Calculated properties

At the HSE06 level, SnAg$_{2}$MgS$_{4}$ [I$\bar{4}$2m, no. 121] (remark: doubtful: it includes the strain energy of another functional's geometry) shows an E$_{form}$ of -0.6 eV atom⁻¹.

At the r²SCAN level, Ni$_{3}$CuAg$_{6}$Ru$_{6}$ [Fmm2, no. 42] (+6.75% shear strain between [001] and [100]) shows a mean nearest-neighbour distance of 2.571 Å, a minimum distance from Cu to its nearest neighbors of 2.595 Å and a distance from copper to the furthest atom in its first coordination sphere of 2.955 Å.

At the GAM level, C$_{5}$H$_{9}$Br$_{4}$Hg$_{2}$NO$_{2}$ [P1, no. 1] shows a hole conductivity effective mass (directional harmonic mean) of 1.706 m_e.

At the PBEsol level, AgCrTa$_{2}$ [P4/mmm, no. 123] shows an E$_{form}$ of 0.2 eV atom⁻¹.

According to HSE06, InAl$_{2}$As$_{3}$ [Cmc2$_{1}$, no. 36] (+1.5% uniaxial strain along [001]) has an a of 12.27 Å, a b lattice parameter of 7.088 Å, a c-axis length of 6.842 Å, a calculated density of 4.393 g/cm³, a mean nearest-neighbour distance of 2.490 Å and a minimum distance from In to its nearest neighbors of 2.641 Å.

According to PBEsol, PdNbSi [Pnma, no. 62] (+2.4% biaxial strain in the (010) plane, other dimensions held) has a density of states within about 0.4 eV of the Fermi energy of 0.583 states/eV per atom, a strain energy of 22.82 meV per atom and an avg. in-plane stress (+ = tension) of 9.614 GPa.

At the PBEsol level, NbFeLaBaO$_{6}$ [I$\bar{4}$, no. 82] shows a reflectance at 589 nm of 18.94 %, a refractive index n (λ = 589 nm) of 2.474, an extinction coefficient at 589 nm of 0.374, a refractive index n (λ = 193 nm) of 2.075 and an extinction coefficient at 193 nm of 0.996.

According to MACE-MPA-0 (machine-learned potential), Sn$_{2}$Pb$_{4}$STe$_{5}$ [P3m1, no. 156] has an E$_{form}$ of -0.4 eV atom⁻¹.

At the LDA level, BiSnAu$_{2}$ [P$\bar{6}$m2, no. 187] shows an average v$_{F}$ of 8.412 10⁵ m/s.

At the HSE06 level, Cd3Be2Se4Te [Imm2] shows a mean atomic volume of 24 Å^3/atom.

According to HSE06, PbRuLaSi [P2$_{1}$/m, no. 11] (+1% uniaxial strain along [010]) has a computed electronic band gap of 0.0 eV.

At the r²SCAN level, RuCrV$_{2}$N$_{4}$ [P3m1, no. 156] shows a density of states within about 0.2 eV of the Fermi energy of 0.596 states/eV per atom.

At the LDA level, Pb$_{3}$SSe$_{2}$ [P$\bar{3}$m1, no. 164] (+0.75% biaxial strain in the (0001) plane) shows a lowest ω$_{opt}$(Γ) (< 0 if imaginary) of -34.56 cm^-1.

According to r²SCAN, Cr$_{2}$Lu$_{2}$C$_{3}$ [C2/m, no. 12] (-1.6% biaxial strain in the (100) plane) (remark: doubtful: the average over energy may be far from the value at the Fermi level itself, and can even change the other way) has a density of states within about 0.2 eV of the Fermi energy of 0.517 states/eV per atom.

At the LDA level, GaAg$_{2}$Ca$_{3}$ [P4/mmm, no. 123] (remark: doubtful: it includes the strain energy of another functional's geometry) shows an E$_{form}$ of -0.4 eV atom⁻¹.

According to r²SCAN, Sn$_{3}$As$_{4}$ [P$\bar{4}$3m, no. 215] (at 1 GPa) has a lowest ω$_{opt}$(Γ) (< 0 if imaginary) of 58.88 cm^-1.

At the r²SCAN level, Al$_{3}$GaAsSb$_{3}$ [P3m1, no. 156] (+2% biaxial strain in the (10-10) plane) shows a strain energy of 8.279 meV per atom and an avg. in-plane stress (+ = tension) of 2.332 GPa.

At the r2SCANh level, Nb3TeI7 [P3m1] shows a computed E$_{g}$^dir of 1.185 eV.

According to B1WC, ZnSrSSe [R3m, no. 160] has a computed electronic band gap of 2.7 eV.

According to PET-OMat-S (machine-learned potential), Zn$_{4}$PdPt$_{5}$ [P4/mmm, no. 123] has a mean atomic volume of 15 Å^3/atom.

According to mBEEF, SrLi$_{2}$GeSe$_{4}$ [I$\bar{4}$2m, no. 121] has an E$_{form}$ of -1.3 eV atom⁻¹.

At the r²SCAN level, NiPtFeMn [P4mm, no. 99] (remark: not the ground state) shows an a of 3.055 Å, a c-axis length of 5.752 Å, a calculated density of 11.28 g/cm³ and a mean nearest-neighbour distance of 2.551 Å.

At the r²SCAN level, Mg2AuZn3 [R-3m] shows an a of 5.124 Å, a c-axis length of 13.08 Å, a calculated density of 7.398 g/cm³ and a mean nearest-neighbour distance of 2.722 Å.

According to MS-B86bl, In$_{8}$Co [P$\bar{6}$2m, no. 189] (+0.75% biaxial strain in the (0001) plane) has a density of states within about 0.2 eV of the Fermi energy of 0.440 states/eV per atom.